Q: What does LC-ωPBE-D3(BJ)/SMD//B3LYP-D4 give for the cleavage of the Si–O bond by aqueous HF<sub>2</sub>⁻ in the Si(OH)<sub>2</sub>F-OSiH<sub>3</sub> cluster model of SiO<sub>2</sub> (1 M etchant, 2 more waters treated explicitly, associative channel) (remark: this method missed its lab check; the change with temperature is unreliable; rough, as its top isn't a saddle)?
A: The log10 of the pseudo-first-order Eyring rate constant per bond in s⁻¹ at 80 °C and 1 mol/L etchant is 5.8.

Task: estimate the r2SCAN molecular dynamics result for the recoil ejection of SiF2 from the surface of 2×1-reconstructed Si<sub>0.5</sub>Ge<sub>0.5</sub>(100) with one H on each dimer atom, modified by H-to-F replacement at 4.9 per nm² (single trajectory, recoil energy 5.502 eV, whole SiF<sub>2</sub> group kicked along the outward surface normal, 2 Si–Si bonds to the surface, group's Si atom 3.01 Å below the topmost atom, 1.22 nm² cell, 0 K).
Answer: outward z-displacement of SiF<sub>2</sub> at time 488.8 fs 3.50 Å, outward z-displacement of SiF<sub>2</sub> at time 572.8 fs 4.00 Å and outward z-displacement of SiF<sub>2</sub> at time 652.3 fs 4.50 Å

Task: estimate the r2SCAN+rVV10//rev-vdW-DF2 result for the reaction CCHCHCHC* → CHCHCHC* + C* on Ru/Si-terminated CsCl-type RuSi(110) precovered with 14.4 Si per nm² (cell cross-section 0.97 nm^2) (remark: the same calculation in rev-vdW-DF2 missed its lab check on clean surfaces' barriers; the barrier may be too high, as the path starts above the reactants' lowest state; the surface itself rearranges; the layer rearranges into a higher form than its reference, and a lower one may exist).
Answer: ΔE<sub>a</sub>,app (covered − clean), with gas-phase reference states -0.96 eV

Q: What does r²SCAN give for an O atom (bonded to 1 In and 3 Zn; 2.96 Å from the defect) at an O vacancy holding two H (charge 0; as two H on metals; the missing O was bonded to 1 In, 1 Ga and 2 Zn; nearest metals Ga at 1.6 Å, Zn at 1.9 Å, In at 2.5 Å, Zn at 2.7 Å and Zn at 3.4 Å) in amorphous In-Ga-Zn-O (In:Ga:Zn = 4:2:3) (remark: such values missed their lab check; a learned potential made the glass)?
A: The C_Q (e²qQ/h) of ¹⁷O is 1.78 MHz and the η (EFG) is 0.89.